transition-state theory on r2SCAN+rVV10 run on bare α-MoO3(010), ligand transfer O* + POCl3 → O-POCl2* + Cl*, which hands Cl to a top Mo atom (originally bonded to 6 O), 1.29 nm² cell (remark: not checked against measurements; the slab may be too thin) finished: log10(rate/s⁻¹) per free site, from the gas at 1 Torr and 150 °C = -19.8, log10(rate/s⁻¹) per free site, from the gas at 1 Torr and 250 °C = -15.9, log10(rate/s⁻¹) per free site, from the gas at 1 Torr and 350 °C = -13.3, log10 of the rate constant (s⁻¹) from the adsorbed state at 150 °C = -13.6, log10 of the rate constant (s⁻¹) from the adsorbed state at 250 °C = -8.7, log10 of the rate constant (s⁻¹) from the adsorbed state at 350 °C = -5.4
r2SCAN run on wurtzite ZnO [P63mc], Bi on Zn's site, net spin 0 μB at charge +3 and 1 μB at charge +2 (remark: one charge would lose its carrier to a band; from an extrapolated curve; such values missed their lab check) finished: ΔE_rel at q = +3, initial geometry q = +2 = 0.42 eV, dimensionless Huang–Rhys coupling constant S for the defect relaxing in charge state +3 from its charge +2 geometry = 12
r2SCAN run on amorphous multicomponent oxide with In, Ga and Zn cations in a mole ratio of 1:3:6, O atom (bonded to 1 Ga and 3 Zn; 3.38 Å from the defect) at an O vacancy (charge 0; the missing O was bonded to 1 Ga and 3 Zn; nearest metals Ga at 1.6 Å, Zn at 1.7 Å, Zn at 1.8 Å, Zn at 2.7 Å and Zn at 3.0 Å) (remark: such values missed their lab check; a learned potential made the glass) finished: nuclear quadrupole coupling constant C_Q of ¹⁷O = -2.76 MHz, asymmetry parameter of the nuclear quadrupole interaction = 0.86
HSE06 run on cross-layer V_S–Te_S complex in freestanding single-layer 2H-WS2 finished: preferred charge state when the Fermi level lies at the middle of the band gap = 0.00 e, highest stable charge state = 0.00 e, most negative stable charge state = -1 e
r2SCAN run on V-doped (11-21)[1-100] symmetric tilt GB in hcp Ru, replacing Ru at the most open boundary site, coverage of one solute atom per 0.84 nm² (remark: this method missed its lab check) finished: solute binding energy relative to a substitutional site in bulk Ru, negative if bound = -0.33 eV
r2SCAN ΔSCF on r2SCAN+rVV10 geometries run on hydroxylated monoclinic HfO2(001) surface (7.6 bridging OH/nm²), Cl atom (in Cl4Ta; bonded to Ta, and to Hf of the surface) of the adsorbed product of the step O-H* + TaCl5 → O-TaCl4* + HCl, surface concentration Γ = 0.95 nm⁻² (remark: not checked against measurements; the product may have lower forms) finished: Cl 2p3/2 binding energy shift with respect to the mean Cl bonded to Ta in the free TaCl5 molecule (5 atoms) = -2.08 eV, initial-state effect on the chlorine 2p3/2 binding-energy shift with respect to Cl bound to Ta in gas-phase TaCl5, an average over 5 such atoms = -1.04 eV, ΔE_FS(Cl 2p3/2) relative to the mean over 5 Cl atoms bonded to Ta in gaseous TaCl5 = -1.04 eV
RPBE//r2SCAN+rVV10 run on (111) surface of germanium with every outermost atom terminated by a single hydrogen atom, etch step (*Ge)GeBr3 + HCl(g) → *GeH + GeBr3Cl(g) (HCl breaking the last Ge-Ge back bond), cell area 1.25 nm² (remark: not checked against measurements) finished: E_ads = E(surface + reactant) − E(surface) − E(reactant) = 0.06 eV, ΔE (separated reactants → separated products) = -0.16 eV, ΔE_rxn from isolated reactants to adsorbed products (before desorption) = 0.03 eV, E_des of the gaseous product = -0.19 eV
r2SCAN molecular dynamics run on bare Cu(111) plus 9.1 Cl/nm², one impact of a neutral 15 eV Ar atom, incidence along the normal, b = 1.83 Å to Cl at height 1.6 Å above the top and b = 1.97 Å to Cl at height 1.6 Å above the top, aimed 0.1 Å from the highest Cu atom, slab at 0 K, depths referenced to the host's highest atom, positive below, negative above (remark: one trajectory, not a mean) finished: total kinetic energy of the slab atoms after 1.3 fs = 0.00 eV, total kinetic energy of the slab atoms after 8.9 fs = 0.00 eV, total kinetic energy of the slab atoms after 16.7 fs = 0.01 eV, total kinetic energy of the slab atoms after 25 fs = 0.32 eV, total kinetic energy of the slab atoms after 31 fs = 1.40 eV, total kinetic energy of the slab atoms after 38.9 fs = 4.41 eV